Calculated properties

Crystal, Space group, Case, Functional, Remark, Enthalpy of formation [eV/atom], experiment
Al3 C5 Hf3, "P63/mmc, no. 194", -, rev-vdW-DF2, doubtful: it includes the strain energy of another functional's geometry, -0.70, -
Fe4 Nb2 Sc2 Si7, "I4/mmm, no. 139", -, GGA-PBE, -, -0.67, -
I6 Pb2 Sn1, "P3m1, no. 156", -, rev-vdW-DF2, -, -0.90, -
K6 Nb1 Se8 Ta1, "R3, no. 146", -, GGA-PBEsol, -, -1.07, -
N7 Sc6 Y1, "Immm, no. 71", -, GGA-PBE, -, -1.86, -
Cd6 S1 Se1 Te4, "P3, no. 143", -, SevenNet-l3i5 (machine-learned potential), -, -0.51, -
La1 O3 Y1, "P3m1, no. 156", -, AM05, -, -3.42, -
Cd2 S1 Te1, "P3m1, no. 156", ordered P3m1 structure with 38% unlike-atom pairs, PET-MAD-S 1.6 (machine-learned potential), -, -0.66, -
MoNiB, Pnma, -, GGA-PBE, -, -0.40, -
Zn5Sn, R32, -, GGA-PBE, -, 0.09, -
Al2 As1 Bi1, "P-4m2, no. 115", -, GGA-PBE, -, -0.15, -
Cs1 Ge2 Li1, "Imm2, no. 44", -, GGA-PBE, doubtful: it includes the strain energy of another functional's geometry, 0.09, -
C1 Si6 Sn1, "R3m, no. 160", -, LAK, doubtful: it includes the strain energy of another functional's geometry, 0.33, -
B1 In1 N3 Sc1, "P-3m1, no. 164", -, rev-vdW-DF2, doubtful: it includes the strain energy of another functional's geometry, -0.11, -
C1 Ge3, "P-6m2, no. 187", -, r²SCAN, -, 0.59, -
Mo1 N2 W1, "P3m1, no. 156", -, PET-OMAD-S (machine-learned potential), -, -0.50, -
cubic perovskite YAlO3, -, -, SevenNet-0+D3(BJ) (machine-learned potential), -, -3.35, "YAlO3 (perovskite, Pnma): formation enthalpy = -3.7589 eV/atom (298 K)"
Mo1 N2 V1, "Pmm2, no. 25", -, WC, doubtful: it includes the strain energy of another functional's geometry, -0.97, -
Ge3 Si5 Ti8, "C2/m, no. 12", -, MACE-MPA-0 (machine-learned potential), doubtful, -0.50, -
Cd1 O4 Sn1 Zn1, "Pmma, no. 51", -, GGA-PBEsol, doubtful: it includes the strain energy of another functional's geometry, -1.51, -
CdNi2Si, P63/mmc, -, SevenNet-l3i5 (machine-learned potential), -, -0.29, -
HgZn4Te5, I-4, -, r²SCAN, -, -0.49, -
C2 Nb1 Si1, "P3m1, no. 156", ordered P3m1 structure with 12% unlike-atom pairs, LDA, doubtful: it includes the strain energy of another functional's geometry, -0.01, -
In4Al2B2Sb3As5, Pm, -, LDA, -, 0.02, -
Br1 Cs1 Ge1 I2, "Fmmm, no. 69", -, LDA, doubtful: it includes the strain energy of another functional's geometry, -1.15, -
Al1 Bi1 Ga1 In1 Sb4, "Aem2, no. 39", -, r²SCAN, -, -0.05, -
S2 Se1 Zn3, "P3m1, no. 156", -, GGA-PBE, -, -0.76, -
Pt3PdGe2Si2, Pm, -, GGA-PBE, -, -0.53, -
C5 Nb1 Ta4, "P-6m2, no. 187", -, PET-MAD-S 1.6 (machine-learned potential), -, -0.30, -
Ge2 Pd3 Pt2 V3, "P3m1, no. 156", -, WC, doubtful: it includes the strain energy of another functional's geometry, 0.06, -
Hf1 Se4 Ti1, "Cmmm, no. 65", -, TPSS, doubtful: it includes the strain energy of another functional's geometry, -1.11, -
Al1 Nb1 O7 Sr3, "I4mm, no. 107", -, SevenNet-l3i5 (machine-learned potential), -, -2.86, -